With r²SCAN, we obtain for Ba3Mg2Cd3 (space group P63/mcm) a ratio of the second-greatest to the greatest of the three principal plasma energies of 0.81, a share of sunlight that a flat surface absorbs of 37 %, a transmittance of daylight through a film 10 nm thick of 30 %, a plasmonic quality −ε1/ε2 at 555 nm of 0.73, a reflectance at 555 nm of 65 % and a contrast of the reflectance between polarisations at 555 nm of 5 points. Calculations on MgHf2ZrN4 (space group I4/mmm) (spin-orbit: if heavy) with the Boltzmann equation for a metal (on r2SCAN's electron-phonon coupling, with PBEsol's spin-orbit correction) yield a phonon-limited resistivity at 300 K in r2SCAN, with any correction for spin-orbit coupling of 19.84 μΩ cm, a phonon-limited resistivity at 300 K along the best direction of 16.38 μΩ cm, a ratio of the highest to the lowest resistivity by direction of 2.10, a mean free path of electrons at 300 K in r2SCAN, with any correction for spin-orbit coupling of 6.7 nm, a Drude lifetime of the electrons at 300 K in r2SCAN, with any correction for spin-orbit coupling of 7.0 fs and a resistivity at 300 K of a square wire 8 nm wide in r2SCAN, with any correction for spin-orbit coupling of 24.5 μΩ cm.